Simulation summary

Calculations on HfO2: monoclinic HfO2 with 1 Ti and 2 H added, and 1 Hf removed, structure 121563 with r2SCAN yield an energy from the start of -2.39 eV. Calculations on Cu2O (dopant: Na, doping density: 10^17.5/cm³, growth: 890 °C at anion share 1) with r²SCAN yield an acceptor level of 0.145 eV and a log10 of the compensating charge per cm³ of 16.17. Calculations on the (101) monoclinic Cu3Sb4S8 surface (Pm, monoclinic) with PBE yield a surface energy of 0.1 J/m². Calculations on the (10-12) hexagonal NiLaP surface (P63/mmc, hexagonal) with RPBE yield an adsorption energy of whole N2 in RPBE of -0.61 eV. With r²SCAN+rVV10, we obtain for PbCu2SiS4 (Ama2) a volume of 20 Å³ per atom. With an optimally tuned hybrid (PBE-based, with a spin-orbit correction), we obtain for InGe2SbO8 (C2/c) a computed excess of the least direct gap over the band gap, by the optimally tuned hybrid of 0.01 eV. With r2SCAN, we obtain for orthorhombic CoYSi2 (Cmcm, orthorhombic) a density of 5.26 g/cm³, an energy above competing phases of -6 meV/atom, a cohesive energy of 5.29 eV/atom and a states at Fermi level of 0.44 per eV per atom. With PBE, we obtain for Sc2Hf2HO (P-4m2) a formation energy of -1.0 eV per atom.